Relaxed structures from a DFT study of the Ga vacancy at the Sb core of the 90° Shockley partial in GaSb (F-43m)

They can include metastable forms and reference structures, such as a clean host or a free molecule. Learned potentials proposed many of the starting structures, and made any amorphous part.

The defect in the dipole's cell (Ga287Sb288, net moment 0.6 μB), relaxed in r2SCAN:
575
Lattice="21.2393 -21.3152 0.0118 23.7565 21.3152 -0.032 0 0 17.3492" pbc="T T T"
Sb 22.114 -18.208 0.015
Ga 24.591 -17.312 0.012
Sb 24.482 -14.654 0.007
Sb 16.973 -14.635 0.008
Ga 19.478 -13.75 0.009
Sb 11.885 -11.092 0.014
Sb 19.44 -11.085 0.006
Sb 26.915 -11.079 -0.002
Ga 21.947 -10.206 0.003
Sb 29.423 -7.567 -0.005
Sb 21.978 -7.544 0.004
Ga 24.485 -6.657 0
Ga 31.915 -6.7 0.016
Ga 9.307 -6.624 0.013
Sb 31.961 -4.061 0.031
Sb 39.17 -4.068 0.012
Sb 9.213 -3.954 0.016
Sb 24.603 -3.997 -0.002
Ga 4.146 -3.107 0.019
Ga 19.653 -3.102 -0.003
Ga 27.112 -3.099 -0.004
Sb 20.015 -0.453 -0.004
Ga 1.219 0.446 0.039
Ga 30.202 0.364 -0.008
Sb 22.873 3.104 -0.006
Sb 38.347 3.081 0.013
Sb 15.527 3.237 -0.004
Ga 25.407 3.997 -0.003
Ga 40.837 4.015 -0.016
Ga 18.005 4.064 -0.004
Sb 33.12 6.581 0.019
Sb 18.075 6.699 0.004
Sb 25.519 6.659 -0.004
Ga 28.049 7.526 0.004
Ga 35.635 7.524 -0.005
Ga 20.563 7.571 -0.005
Sb 13.125 10.193 -0.013
Sb 20.579 10.219 0.004
Sb 28.075 10.197 -0.003
Ga 15.607 11.072 0.028
Ga 23.07 11.11 -0.007
Ga 30.594 11.083 0.009
Sb 23.022 13.768 -0.005
Sb 30.56 13.761 -0.006
Ga 18.04 14.607 -0.002
Ga 25.518 14.652 -0.01
Sb 25.404 17.313 -0.013
Ga 20.378 18.188 -0.005
Sb 3.764 -0.449 0.1
Ga 8.596 0.43 0.078
Ga 33.175 3.874 0.118
Sb 15.567 13.713 0.08
Ga 34.395 -3.038 0.202
Ga 14.952 0.675 0.33
Sb 34.639 -0.416 0.976
Ga 12.662 0.662 1.333
Sb 13.226 -3.858 2.004
Sb 37.488 -0.577 1.976
Sb 11.88 3.157 2.023
Sb 30.629 -11.091 2.146
Ga 13.171 -6.552 2.094
Ga 15.854 -3.042 2.139
Sb 31.422 -0.575 2.115
Sb 23.737 -0.444 2.149
Ga 26.296 0.441 2.088
Sb 26.673 3.091 2.147
Ga 29.267 3.923 2.148
Ga 36.898 3.898 2.148
Ga 7.032 4.057 2.12
Ga 14.294 4.147 2.128
Ga 9.419 7.593 2.099
Sb 18.375 -18.192 2.181
Ga 20.865 -17.299 2.184
Sb 20.743 -14.644 2.176
Sb 28.188 -14.618 2.151
Ga 15.668 -13.776 2.177
Ga 23.235 -13.761 2.172
Sb 15.659 -11.088 2.167
Sb 23.192 -11.105 2.169
Ga 33.129 -10.268 2.162
Ga 10.626 -10.17 2.189
Ga 18.177 -10.198 2.177
Ga 25.68 -10.21 2.169
Sb 25.704 -7.562 2.168
Sb 33.112 -7.641 2.172
Sb 10.634 -7.467 2.178
Sb 18.211 -7.524 2.183
Ga 20.737 -6.652 2.174
Ga 28.196 -6.683 2.159
Sb 5.453 -3.972 2.196
Sb 20.864 -3.987 2.181
Sb 28.28 -4.04 2.159
Ga 37.941 -3.182 2.18
Ga 23.392 -3.093 2.165
Ga 30.745 -3.12 2.17
Ga 7.962 -3.026 2.228
Sb 16.414 -0.423 2.239
Ga 5.076 0.455 2.25
Ga 18.907 0.451 2.198
Ga 42.485 0.466 2.152
Sb 34.442 2.785 2.199
Sb 4.593 3.102 2.17
Sb 19.159 3.109 2.168
Ga 21.66 4.001 2.164
Sb 29.322 6.611 2.159
Sb 36.915 6.602 2.151
Sb 21.776 6.659 2.165
Sb 14.356 6.761 2.167
Ga 31.87 7.476 2.199
Ga 16.851 7.574 2.172
Ga 24.28 7.555 2.163
Sb 16.853 10.21 2.19
Sb 24.313 10.218 2.165
Sb 31.878 10.182 2.174
Ga 19.334 11.101 2.171
Ga 26.822 11.105 2.163
Sb 19.282 13.748 2.174
Sb 26.79 13.772 2.161
Ga 21.76 14.644 2.165
Ga 29.3 14.673 2.165
Sb 21.638 17.298 2.159
Ga 24.112 18.195 2.152
Sb 23.757 20.854 2.161
Ga 35.566 -6.719 2.266
Sb 35.485 -4.081 2.371
Sb 7.667 -0.36 2.412
Sb 12.671 -0.374 3.866
Ga 12.07 -2.975 4.224
Ga 29.998 0.35 4.158
Ga 38.628 0.453 4.195
Ga 10.676 4.106 4.222
Sb 24.476 -14.656 4.342
Sb 16.97 -14.648 4.341
Ga 19.476 -13.761 4.344
Ga 26.956 -13.766 4.336
Sb 19.444 -11.097 4.34
Sb 26.905 -11.12 4.334
Ga 14.391 -10.162 4.327
Ga 21.949 -10.214 4.338
Ga 29.388 -10.243 4.32
Sb 21.985 -7.554 4.336
Sb 29.385 -7.613 4.329
Sb 14.409 -7.464 4.301
Ga 31.882 -6.814 4.339
Ga 24.487 -6.657 4.332
Ga 16.953 -6.606 4.349
Sb 31.873 -4.207 4.312
Sb 24.608 -4.001 4.33
Ga 19.618 -3.081 4.345
Ga 27.113 -3.107 4.32
Sb 27.454 -0.466 4.268
Sb 41.211 -0.452 4.271
Ga 1.235 0.455 4.333
Sb 30.509 2.993 4.326
Sb 15.446 3.107 4.275
Sb 22.887 3.104 4.328
Sb 38.31 3.11 4.298
Sb 8.204 3.228 4.322
Ga 17.932 3.992 4.328
Ga 25.424 3.992 4.312
Ga 40.825 4.002 4.311
Sb 18.043 6.649 4.339
Sb 10.657 6.738 4.254
Sb 25.534 6.661 4.323
Ga 20.536 7.539 4.33
Ga 28.064 7.539 4.317
Ga 35.631 7.495 4.322
Ga 13.132 7.605 4.333
Sb 13.119 10.23 4.34
Sb 20.564 10.193 4.333
Sb 28.1 10.219 4.324
Ga 23.055 11.093 4.333
Ga 30.623 11.128 4.331
Sb 23.01 13.752 4.332
Sb 30.623 13.823 4.326
Ga 18.041 14.625 4.346
Ga 25.504 14.638 4.327
Sb 25.38 17.297 4.322
Ga 20.384 18.212 4.32
Sb 22.121 -18.204 4.352
Ga 24.599 -17.307 4.352
Sb 11.884 -11.113 4.35
Ga 9.387 -6.506 4.355
Sb 39.184 -4.045 4.35
Sb 17.044 -3.93 4.359
Sb 9.408 -3.791 4.358
Ga 4.112 -3.12 4.352
Sb 3.748 -0.458 4.352
Sb 19.994 -0.433 4.42
Ga 15.155 0.432 4.388
Ga 22.549 0.452 4.354
Ga 33.168 3.743 4.351
Sb 33.131 6.499 4.358
Ga 15.613 11.07 4.357
Sb 15.581 13.703 4.391
Ga 34.242 -3.129 4.56
Ga 8.784 0.658 4.683
Sb 33.692 -0.525 4.937
Ga 11.068 0.648 5.688
Sb 31.155 -0.698 6.292
Sb 37.64 -0.492 6.445
Ga 42.485 0.454 6.432
Sb 11.827 3.138 6.37
Ga 9.427 7.579 6.441
Sb 18.354 -18.204 6.516
Ga 20.849 -17.311 6.52
Sb 20.735 -14.652 6.517
Sb 28.186 -14.613 6.521
Ga 15.693 -13.751 6.507
Ga 23.229 -13.77 6.514
Sb 15.67 -11.075 6.493
Sb 23.185 -11.112 6.51
Sb 30.632 -11.1 6.487
Ga 10.625 -10.178 6.516
Ga 18.188 -10.198 6.505
Ga 25.674 -10.221 6.5
Ga 33.119 -10.241 6.52
Sb 25.692 -7.572 6.505
Sb 33.11 -7.617 6.529
Sb 10.633 -7.477 6.519
Sb 18.225 -7.532 6.5
Ga 20.748 -6.656 6.502
Ga 28.185 -6.71 6.499
Ga 13.165 -6.556 6.489
Sb 28.246 -4.071 6.503
Sb 5.425 -4.005 6.51
Sb 20.877 -3.996 6.499
Sb 13.213 -3.859 6.477
Ga 30.74 -3.288 6.478
Ga 37.943 -3.15 6.51
Ga 7.922 -3.051 6.506
Ga 23.405 -3.099 6.498
Sb 23.779 -0.454 6.501
Ga 26.305 0.457 6.458
Sb 4.592 3.114 6.511
Sb 19.135 3.099 6.502
Sb 26.654 3.103 6.486
Ga 14.311 4.009 6.458
Ga 21.651 3.988 6.49
Ga 29.225 3.958 6.455
Ga 37.031 3.966 6.511
Ga 7.042 4.067 6.519
Sb 29.311 6.633 6.486
Sb 36.946 6.642 6.495
Sb 14.335 6.661 6.482
Sb 21.769 6.652 6.498
Ga 16.82 7.543 6.503
Ga 24.278 7.54 6.49
Ga 31.858 7.488 6.492
Sb 16.839 10.189 6.524
Sb 24.309 10.204 6.497
Sb 31.874 10.188 6.495
Ga 19.328 11.073 6.5
Ga 26.819 11.085 6.492
Sb 19.289 13.719 6.498
Sb 26.778 13.752 6.492
Ga 21.759 14.648 6.498
Ga 29.285 14.646 6.488
Sb 21.641 17.307 6.49
Ga 24.118 18.203 6.491
Sb 23.795 20.868 6.475
Ga 35.589 -6.758 6.574
Sb 35.533 -4.132 6.625
Ga 15.806 -3.005 6.55
Sb 7.331 -0.432 6.61
Ga 4.849 0.45 6.559
Ga 18.679 0.456 6.576
Sb 34.534 3.001 6.619
Sb 16.076 -0.343 6.733
Ga 35.148 0.373 6.922
Sb 11.064 -0.411 8.2
Ga 30.141 0.423 8.537
Sb 14.441 -7.515 8.637
Ga 11.713 -3.007 8.551
Sb 27.551 -0.46 8.597
Sb 41.37 -0.465 8.638
Ga 38.877 0.424 8.567
Ga 22.541 0.455 8.644
Sb 30.491 3.069 8.629
Ga 10.691 4.086 8.554
Sb 10.649 6.714 8.608
Ga 13.135 7.56 8.646
Sb 22.115 -18.208 8.69
Ga 24.592 -17.311 8.688
Sb 24.484 -14.653 8.683
Sb 16.967 -14.642 8.683
Ga 19.473 -13.754 8.686
Ga 26.95 -13.719 8.676
Sb 11.881 -11.104 8.691
Sb 19.438 -11.088 8.682
Sb 26.917 -11.077 8.673
Ga 14.401 -10.197 8.665
Ga 21.946 -10.207 8.678
Ga 29.41 -10.206 8.655
Sb 29.427 -7.563 8.669
Sb 21.979 -7.544 8.679
Ga 24.487 -6.655 8.675
Ga 31.921 -6.699 8.694
Ga 9.305 -6.626 8.687
Ga 16.977 -6.644 8.671
Sb 31.967 -4.056 8.694
Sb 39.19 -4.091 8.657
Sb 9.211 -3.957 8.691
Sb 17.102 -3.98 8.666
Sb 24.608 -3.994 8.676
Ga 4.143 -3.109 8.694
Ga 19.652 -3.103 8.67
Ga 27.12 -3.1 8.669
Sb 20.02 -0.454 8.668
Ga 1.222 0.446 8.717
Sb 8.27 3.108 8.658
Sb 22.874 3.104 8.663
Sb 38.341 3.057 8.676
Sb 15.527 3.238 8.669
Ga 33.098 3.886 8.71
Ga 25.409 3.995 8.654
Ga 40.833 4.01 8.667
Ga 18.004 4.068 8.668
Sb 33.106 6.584 8.682
Sb 18.072 6.704 8.675
Sb 25.52 6.657 8.663
Ga 28.051 7.522 8.659
Ga 35.631 7.51 8.661
Ga 20.562 7.572 8.667
Sb 13.126 10.188 8.658
Sb 20.577 10.22 8.675
Sb 28.076 10.193 8.664
Ga 15.609 11.066 8.695
Ga 23.069 11.108 8.666
Ga 30.596 11.074 8.668
Sb 15.573 13.702 8.736
Sb 23.02 13.766 8.667
Sb 30.56 13.753 8.661
Ga 18.049 14.587 8.663
Ga 25.516 14.65 8.664
Sb 25.401 17.31 8.66
Ga 20.389 18.184 8.664
Sb 3.765 -0.45 8.777
Ga 8.594 0.429 8.752
Ga 34.469 -3.255 8.869
Ga 14.952 0.677 9.006
Sb 34.988 -0.685 9.394
Ga 12.661 0.662 10.005
Sb 37.622 -0.656 10.632
Sb 13.226 -3.858 10.676
Sb 11.882 3.155 10.696
Sb 28.188 -14.622 10.826
Ga 23.236 -13.758 10.847
Sb 15.647 -11.11 10.844
Sb 23.196 -11.101 10.843
Sb 30.627 -11.1 10.82
Ga 33.127 -10.283 10.834
Ga 25.685 -10.203 10.844
Sb 33.114 -7.66 10.845
Sb 25.712 -7.551 10.843
Ga 20.733 -6.657 10.848
Ga 28.207 -6.673 10.835
Ga 13.17 -6.55 10.767
Sb 28.302 -4.019 10.839
Ga 23.388 -3.094 10.839
Ga 15.854 -3.041 10.812
Sb 31.104 -0.507 10.801
Sb 23.728 -0.443 10.823
Ga 26.281 0.452 10.762
Ga 42.49 0.464 10.833
Sb 4.595 3.099 10.844
Sb 19.161 3.112 10.839
Sb 26.653 3.099 10.822
Ga 36.927 3.842 10.842
Ga 29.233 3.947 10.828
Ga 21.664 4.002 10.837
Ga 7.032 4.054 10.794
Ga 14.296 4.147 10.802
Sb 29.31 6.626 10.831
Sb 36.883 6.559 10.828
Sb 21.776 6.66 10.837
Sb 14.358 6.759 10.841
Ga 9.418 7.588 10.772
Ga 16.851 7.576 10.846
Ga 24.282 7.552 10.834
Sb 24.313 10.215 10.837
Sb 31.873 10.191 10.844
Ga 19.334 11.097 10.846
Ga 26.823 11.098 10.834
Sb 19.284 13.743 10.85
Sb 26.79 13.767 10.834
Ga 21.762 14.639 10.839
Ga 29.3 14.667 10.835
Sb 21.639 17.293 10.834
Ga 24.112 18.191 10.828
Sb 23.76 20.851 10.84
Sb 18.379 -18.196 10.857
Ga 20.869 -17.299 10.859
Sb 20.744 -14.644 10.851
Ga 15.649 -13.803 10.853
Ga 10.625 -10.17 10.862
Ga 18.168 -10.21 10.852
Sb 10.634 -7.468 10.851
Sb 18.207 -7.534 10.857
Sb 5.452 -3.977 10.869
Sb 20.86 -3.991 10.855
Ga 37.998 -3.271 10.857
Ga 30.802 -3.163 10.867
Ga 7.96 -3.028 10.902
Sb 16.416 -0.424 10.91
Ga 5.076 0.453 10.926
Ga 18.91 0.453 10.869
Ga 31.854 7.492 10.865
Sb 16.852 10.212 10.865
Ga 35.588 -6.803 10.956
Sb 34.286 2.997 10.953
Sb 35.551 -4.179 11.064
Sb 7.666 -0.362 11.087
Ga 33.552 0.425 11.313
Sb 12.671 -0.374 12.538
Ga 12.071 -2.973 12.897
Sb 41.204 -0.464 12.945
Ga 29.883 0.425 12.93
Ga 38.614 0.438 12.934
Sb 15.447 3.107 12.949
Ga 10.676 4.101 12.894
Sb 10.658 6.732 12.928
Sb 22.125 -18.207 13.025
Ga 24.601 -17.308 13.024
Sb 16.963 -14.656 13.018
Sb 24.476 -14.657 13.016
Ga 19.471 -13.765 13.017
Ga 26.955 -13.768 13.008
Sb 11.882 -11.112 13.025
Sb 19.441 -11.101 13.014
Sb 26.904 -11.122 13.008
Ga 29.386 -10.251 12.993
Ga 14.39 -10.162 13.001
Ga 21.947 -10.216 13.011
Sb 21.984 -7.555 13.01
Sb 29.38 -7.62 13.006
Sb 14.408 -7.465 12.974
Ga 31.88 -6.843 13.011
Ga 24.485 -6.656 13.007
Ga 16.952 -6.607 13.023
Ga 9.387 -6.505 13.028
Sb 31.879 -4.23 13.017
Sb 24.605 -4 13.003
Sb 17.043 -3.932 13.033
Sb 9.409 -3.791 13.031
Ga 4.112 -3.124 13.027
Ga 19.616 -3.081 13.018
Ga 27.113 -3.11 13.003
Sb 3.748 -0.462 13.029
Sb 27.385 -0.456 12.975
Ga 1.235 0.452 13.011
Ga 22.545 0.454 13.032
Sb 30.452 3.047 13.031
Sb 22.885 3.105 13.005
Sb 38.311 3.09 13.001
Sb 8.205 3.225 12.996
Ga 17.934 3.994 13.002
Ga 25.421 3.995 13.001
Ga 40.829 3.996 12.985
Sb 18.043 6.65 13.013
Sb 25.531 6.663 13.001
Ga 20.537 7.539 13.005
Ga 28.062 7.539 13.004
Ga 35.631 7.498 13.009
Ga 13.133 7.598 13.007
Sb 13.121 10.222 13.015
Sb 20.564 10.193 13.011
Sb 28.098 10.219 13.001
Ga 15.618 11.052 13.047
Ga 23.056 11.091 13.007
Ga 30.62 11.13 13.007
Sb 23.01 13.75 13.008
Sb 30.622 13.824 13
Ga 18.048 14.606 13.031
Ga 25.505 14.634 13.001
Sb 25.379 17.294 12.998
Ga 20.394 18.201 13.003
Sb 39.199 -4.065 13.06
Sb 19.991 -0.433 13.093
Ga 15.156 0.433 13.06
Ga 33.078 3.885 13.14
Sb 33.096 6.585 13.068
Sb 15.59 13.681 13.1
Ga 34.288 -3.277 13.235
Ga 8.784 0.655 13.356
Sb 33.794 -0.687 13.773
Ga 11.068 0.647 14.361
Sb 31.142 -0.68 14.964
Sb 11.827 3.138 15.045
Ga 42.467 0.448 15.118
Ga 14.312 4.007 15.134
Ga 9.427 7.575 15.114
Sb 23.783 20.866 15.149
Sb 18.358 -18.206 15.19
Ga 20.853 -17.312 15.19
Sb 20.735 -14.653 15.189
Sb 28.185 -14.613 15.194
Ga 15.692 -13.751 15.185
Ga 23.229 -13.77 15.186
Sb 15.67 -11.075 15.166
Sb 23.184 -11.112 15.184
Sb 30.631 -11.102 15.161
Ga 10.626 -10.173 15.192
Ga 18.188 -10.198 15.18
Ga 25.673 -10.221 15.174
Ga 33.121 -10.249 15.192
Sb 25.691 -7.572 15.179
Sb 33.109 -7.623 15.207
Sb 10.633 -7.473 15.192
Sb 18.224 -7.532 15.174
Ga 20.747 -6.656 15.176
Ga 28.183 -6.71 15.176
Ga 13.166 -6.553 15.162
Sb 28.246 -4.069 15.179
Sb 5.427 -4.005 15.186
Sb 20.873 -3.996 15.172
Sb 13.214 -3.858 15.15
Ga 30.741 -3.284 15.175
Ga 37.93 -3.156 15.205
Ga 7.924 -3.051 15.18
Ga 23.4 -3.101 15.173
Ga 15.807 -3.004 15.224
Sb 23.76 -0.454 15.187
Sb 37.597 -0.5 15.165
Ga 4.85 0.449 15.232
Ga 26.279 0.462 15.18
Sb 4.592 3.113 15.184
Sb 19.135 3.099 15.177
Sb 26.647 3.107 15.18
Ga 21.652 3.989 15.169
Ga 29.217 3.963 15.202
Ga 37.019 3.965 15.204
Ga 7.042 4.065 15.192
Sb 29.304 6.639 15.183
Sb 36.944 6.643 15.177
Sb 14.336 6.66 15.159
Sb 21.769 6.652 15.175
Ga 16.823 7.538 15.183
Ga 24.278 7.541 15.17
Ga 31.84 7.523 15.218
Sb 16.843 10.182 15.212
Sb 24.309 10.205 15.174
Sb 31.867 10.212 15.185
Ga 19.329 11.073 15.181
Ga 26.819 11.086 15.171
Sb 19.289 13.72 15.189
Sb 26.779 13.753 15.168
Ga 21.76 14.646 15.176
Ga 29.286 14.645 15.164
Sb 21.643 17.305 15.176
Ga 24.119 18.202 15.169
Ga 35.583 -6.754 15.273
Sb 7.332 -0.433 15.286
Ga 18.678 0.456 15.251
Sb 34.513 3.02 15.293
Sb 35.519 -4.119 15.386
Sb 16.075 -0.342 15.406
Ga 35.141 0.412 15.787
Sb 11.066 -0.409 16.875
Ga 11.717 -3.007 17.225
Ga 10.691 4.086 17.229
Ga 26.949 -13.72 17.349
Ga 14.405 -10.19 17.339
Ga 29.408 -10.209 17.328
Sb 14.443 -7.508 17.31
Ga 16.979 -6.641 17.345
Sb 17.102 -3.977 17.34
Sb 27.576 -0.468 17.277
Sb 41.336 -0.464 17.32
Ga 38.833 0.432 17.29
Ga 22.533 0.455 17.33
Sb 30.546 3.034 17.322
Sb 8.269 3.111 17.332
Sb 10.648 6.717 17.283
Ga 13.135 7.561 17.322
